Computed values

We ran PET-MAD corrected by r2SCAN, by classical dynamics at 300 K on cubic WNaO3 (temperature: 1200) and found that its linear CTE at room temperature (MD, DFT-corrected potential) is 12.2 ppm/K.
We ran PET-MAD corrected by r2SCAN, by classical dynamics at 300 K on gallium niobate (GaNbO4) (C2/m) and found that its linear CTE at room temperature (MD, DFT-corrected potential) is 6.2 ppm/K.
We ran PET-MAD corrected by r2SCAN, by classical dynamics at 300 K on cubic potassium tantalate (temperature: 1200) and found that its linear CTE at room temperature (MD, DFT-corrected potential) is 8.2 ppm/K.